{"compound": "Σ11 (554)/(-1-18)[1-10] asymmetric tilt grain boundary in fcc Cu", "method": "r2SCAN + Landauer transport", "remark": "this method missed its lab check; may depend on the cell's size; the boundary changed form in its last relaxation", "ASR (area-specific resistance) [fΩ m²]": 0.154, "mean electron reflectivity seen from the (554) grain [%]": 14.5, "mean electron reflectivity seen from the (-1-18) grain [%]": 15.0, "ballistic Landauer conductance per unit area [×10¹⁵ S/m²]": 0.9542}